Simulation summary

crystal	space group	system	functional	remark	result
trigonal Cu2Pt	P-3m1	(10-10) face, thickness t = 6.9 Å	r²SCAN	-	N(E) within ~0.2 eV of EF 0.545 states/eV per atom
hexagonal N2PSnTi4	P-6m2	(11-20) face, thickness t = 4.7 Å	r²SCAN	-	N(E) within ~0.2 eV of EF 0.570 states/eV per atom
trigonal Y2C (yttrium hypocarbide)	P-3m1	-	MS-B86bl	-	N(E) within ~0.2 eV of EF 0.887 states/eV per atom; mean carrier speed at the Fermi energy 2.249 10⁵ m/s
monoclinic MnTe6Ti2	C2/m	freestanding sheet, 2-layer	DFT-LDA	-	N(E) within ~0.2 eV of EF 0.483 states/eV per atom; electron spin polarization in an energy window around EF 21.61 %; largest atomic spin magnetic moment 3.502 μ_B
ScBiSe	P4/nmm	(110) surface, 10.8 Å film	TM	-	N(E) within ~0.2 eV of EF 0.501 states/eV per atom
rhombohedral GeSc2Se	R-3m	(10-10) face, thickness t = 6.6 Å	BEEF-vdW	-	N(E) within ~0.2 eV of EF 0.652 states/eV per atom
rhombohedral ordered Sn0.25Ge0.75	R-3	(11-20) face, thickness t = 10.3 Å	BLYP	-	N(E) within ~0.2 eV of EF 0.357 states/eV per atom
hexagonal BiN2Sc4Sn	P-6m2	-	GGA-PBEsol	-	N(E) within ~0.2 eV of EF 0.445 states/eV per atom; G_Hill 67.33 GPa; E_VRH 168.3 GPa; elastic tensor component C11 214.2 GPa; elastic tensor component C12 78.18 GPa; elastic tensor component C13 54.59 GPa
TaFeGe	P63mc	(11-20) surface, 6.1 Å film	HSE	-	N(E) within ~0.2 eV of EF 0.395 states/eV per atom; electron spin polarization in an energy window around EF -28.60 %; largest atomic spin magnetic moment 3.097 μ_B
CrTi2Te4	C2/m	(110) surface, 10.8 Å film	r²SCAN	doubtful	N(E) within ~0.2 eV of EF 0.526 states/eV per atom; electron spin polarization in an energy window around EF 28.62 %; largest atomic spin magnetic moment 3.700 μ_B
tetragonal CoGe2RuSr	I-4m2	(100) face, thickness t = 4.1 Å	r2SCAN+rVV10	-	N(E) within ~0.2 eV of EF 0.485 states/eV per atom; electron spin polarization in an energy window around EF 6.82 %; largest atomic spin magnetic moment 1.797 μ_B
orthorhombic AsSZr	Immm	(100) face, thickness t = 7.2 Å	MS0	-	N(E) within ~0.2 eV of EF 0.235 states/eV per atom
monoclinic La6S2SeTe3	C2/m	(010) face, thickness t = 12.9 Å	vdW-DF	-	N(E) within ~0.2 eV of EF 0.614 states/eV per atom
orthorhombic ordered LaSe0.5S0.5Te2	Amm2	freestanding sheet, 1-layer-thick film	MS0	-	N(E) within ~0.2 eV of EF 0.163 states/eV per atom
rhombohedral Al2La4Zn	R-3m	-	r2SCAN+SOC	-	N(E) within ~0.2 eV of EF 0.976 states/eV per atom
PtCu4	-	(001) film, about 7 Å thick	HSEsol	-	N(E) within ~0.2 eV of EF 0.224 states/eV per atom
trigonal ordered Sr0.5Ca0.5AuGa	P-3m1	(11-20) face, thickness t = 9.1 Å	HISS	-	N(E) within ~0.2 eV of EF 0.469 states/eV per atom
TaWMo2	Immm	(010) surface, 9.0 Å film	rMS-RPBEl	-	N(E) within ~0.2 eV of EF 0.711 states/eV per atom
YHfCu4	P4/mmm	(101) surface, 9.3 Å film	GGA-PBEsol	-	N(E) within ~0.2 eV of EF 0.767 states/eV per atom
cubic CuLaMgZn	F-43m	-	vdW-DF	-	N(E) within ~0.2 eV of EF 0.508 states/eV per atom; mean carrier speed at the Fermi energy 4.291 10⁵ m/s
GeNbSc	-	(001) slab, ~7 Å thick, indexed on the ordered crystal's axes, outermost Sc replaced by Sb	WC	doubtful	N(E) within ~0.2 eV of EF 0.468 states/eV per atom
hexagonal BaMg3	P6_3/mmc	(0001) face, thickness t = 8.1 Å	SCAN+rVV10	doubtful	N(E) within ~0.2 eV of EF 1.079 states/eV per atom
EuIn4	-	(110) film, about 9 Å thick, with Mg for the outermost In	HSE	doubtful	N(E) within ~0.2 eV of EF 0.287 states/eV per atom
monoclinic NbS6Sn2	C2/m	-	rVV10	-	N(E) within ~0.2 eV of EF 0.271 states/eV per atom; G_Hill 20.99 GPa; E_VRH 53.02 GPa; Hill-averaged Poisson ratio 0.263